Computed values

Compound	Space group	Case	Functional	Result
As2Se3	C2/m	Gd on As's site, on the 4i site with 6 Se neighbours at a mean 2.68 Å	r2SCAN+rVV10	distance from the Gd atom to its nearest neighbour, Se (charge 0) 2.83 Å; displacement of the Gd atom from the lattice site (charge 0) 0.20 Å
zinc selenide (ZnSe)	-	Gd_Zn center	DD-RSH-CAM	distance from the Gd atom to its nearest neighbour, Se (charge +1) 2.68 Å; displacement of the Gd atom from the lattice site (charge +1) 0.13 Å